Compound; System; Method; Remark; C_Q (e²qQ/h) of ²H [MHz]; Electric-field-gradient (EFG) asymmetry η
underdense amorphous InGaZnO4 of density 5.53 g/cm³; "H atom (neighbours In at 1.80 Å (which has 5 O), In at 1.95 Å (5 O); nearest O at 2.52 and 2.75 Å) at an O vacancy holding one H (charge -1; as H on metal; the missing O was bonded to 2 In and 1 Zn; nearest metals In at 2.0 Å, In at 2.1 Å, Zn at 2.7 Å, Zn at 3.5 Å and In at 3.6 Å)"; LAK on r2SCAN geometries; "such values missed their lab check, which had only other elements; a learned potential made the glass; it may ionize in a larger cell; metals trap two of the electrons, and in HSE06 such forms are almost never as stable as charge +1"; 0.082; 0.06